Computed values

MgGa2GeN4 (No. 121) was studied in PBEsol (remark: without LO-TO splitting), where its ω_max(Γ) equals 708 cm-1.

Within PET-MAD-S 1.6 (machine-learned potential), Pt2Pd3Cu (P4/mmm) (remark: without LO-TO splitting) is found to have an ω_max(Γ) of 226 cm-1.

Ca2RhGeSn (No. 12) was studied in PET-MAD-S 1.6 (machine-learned potential) (remark: without LO-TO splitting), where its ω_max(Γ) equals 230 cm-1.

Within PET-OMat-S (machine-learned potential), Sc4PtAu2Zn (No. 166) (remark: without LO-TO splitting) is found to have an ω_max(Γ) of 225 cm-1.